Calculated properties

Within DFT (r2SCAN), Y$_{5}$Ti$_{3}$N$_{8}$ (R$\bar{3}$m, #166) is found to have an a-axis lattice constant of 6.541 Å, a cell length c of 16.13 Å, a mass density of 5.838 g/cc, an average nearest-neighbour interatomic distance of 2.266 Å, a minimum first-shell distance around Y of 2.322 Å and a maximum first-shell Y–neighbour separation r$_{max}$ of 2.427 Å. N2S7 (P-1) was studied in SG4, where its direction-averaged hole mass m$_{h}$ (harmonic mean) equals 1.287 m_e. SrAg$_{3}$Al$_{2}$ (P6/mmm, #191) was studied in MACE-MPA-0 (machine-learned potential), where its enthalpy of formation equals -0.24 eV atom⁻¹. Ta$_{2}$Ru$_{4}$CoNi (P4/mmm, #123) (-3% [001] uniaxial strain) was studied in HSEsol, where its calculated band-gap energy equals 0.00 eV. SnPt$_{3}$S$_{8}$ (C2/m, #12) ((100) biaxial strain, ε = -2.4%) was studied in PBE0, where its calculated E$_{g}$^dir equals 2.751 eV. CrGaB$_{2}$O$_{6}$ (R$\bar{3}$, #148) was studied in PET-OMat-S (machine-learned potential), where its G$_{VRH}$ equals 102.6 GPa, its Hill-averaged Young's modulus equals 258.4 GPa, its elastic constant C$_{11}$ equals 402.3 GPa, its elastic constant C$_{12}$ equals 126.2 GPa, its elastic constant C$_{13}$ equals 94.29 GPa and its elastic constant C$_{33}$ equals 237.3 GPa. U$_{2}$NiHgSn$_{2}$ (P$\bar{6}$m2, #187) was studied in DFT (PBEsol), where its atomic volume equals 20.6 Å^3/atom. Within PET-OMat-S (machine-learned potential), Cr2TaNb2N5 (P1) is found to have a G$_{VRH}$ of 115.0 GPa, a Hill-averaged Young's modulus of 298.8 GPa, a ν$_{H}$ of 0.299, a longitudinal wave velocity of the polycrystalline aggregate of 6.705 km s⁻¹, a polycrystalline shear wave velocity of 3.591 km s⁻¹ and a Debye characteristic temperature from elastic data of 553.0 K. Y$_{3}$Pd$_{2}$In$_{3}$ (P$\bar{6}$2m, #189) ((0001) biaxial strain, ε = -1.6%) was studied in optB86b-vdW, where its N(E) within ~0.2 eV of E$_{F}$ equals 0.666 states/eV per atom. Within hybrid DFT (HSE06), ordered Ba$_{0.5}$Sr$_{0.5}$MgZnN$_{2}$ (Amm2, #38) (remark: doubtful) is found to have a calculated E$_{g}$^dir of 0.426 eV. VCr$_{7}$ (I4/mmm, #139) (P = 6 GPa) was studied in hybrid DFT (HSE06), where its calculated band-gap energy equals 0.00 eV. TaCo$_{2}$Al$_{5}$ (I4/mmm, #139) (P = 6 GPa) was studied in HISS+SOC, where its atomic volume equals 12.8 Å^3/atom. Within LAK, TiIn$_{2}$AlO$_{6}$ (R3, #146) ((0001) biaxial strain, ε = +1%) is found to have a net magnetization of 0.09 Bohr magnetons per atom. Within rev-vdW-DF2, Ti2F3Br3 (Amm2) is found to have a mass density of 3.548 g/cc, an average nearest-neighbour interatomic distance of 2.210 Å, an a-axis lattice constant of 5.379 Å, a unit cell dimension b of 10.26 Å, a cell length c of 6.658 Å and a mean distance between the fluorine site and the 2 closest atoms of 2.023 Å. YRuPO (P4/nmm, #129) ((001) biaxial strain, ε = -1%) was studied in DFT (r2SCAN), where its N(E) within ~0.2 eV of E$_{F}$ equals 0.271 states/eV per atom, its ΔE vs. the undeformed cell equals 2.758 meV/atom and its mean biaxial stress (tension positive) equals -2.757 GPa. Within r²SCAN+D3(BJ), ZrSn$_{2}$PtSe$_{8}$ (P2/m, #10) (P = 1 GPa) is found to have an atomic volume of 24.6 Å^3/atom. As measured, SrMoO3 (Pm-3m) has a formation enthalpy of -306 kcal/mol (298 K). cubic SrMoO3 (Pm-3m) was studied in rMS-RPBEl, where its enthalpy of formation equals -2.20 eV atom⁻¹. Within PET-MAD-S 1.6 (machine-learned potential), ordered Zr$_{0.125}$Ti$_{0.875}$S (P$\bar{6}$m2, #187) (remark: without LO-TO splitting) is found to have a highest optical phonon frequency at Γ of 382 1/cm. Within hybrid DFT (HSE06), Mo$_{2}$VSe$_{2}$Te$_{4}$ (P3m1, #156) (+2% biaxial strain in (0001), no Poisson relaxation) is found to have a largest local magnetic moment (spin contribution) of 1.430 μ_B. SrPbMgH6 (P3m1) was studied in DFT (LDA), where its calculated E$_{g}$^dir equals 2.035 eV. Within DFT (r2SCAN), Ti$_{2}$Au$_{4}$Cd$_{3}$ (P$\bar{3}$m1, #164) is found to have a bulk elastic modulus of 121 GPa. Within hybrid DFT (HSE06), BaCuSO (Pmmm, #47) (+1.5% [001] uniaxial strain) is found to have an atomic volume of 20.2 Å^3/atom. Within DFT (r2SCAN), PtAgCu$_{2}$ (Pmm2, #25) is found to have an enthalpy of formation of 0.00 eV atom⁻¹. Within DFT (r2SCAN), SrMg$_{2}$As$_{2}$O$_{8}$ (P$\bar{3}$, #147) is found to have an average electron effective mass of 0.47 m_e.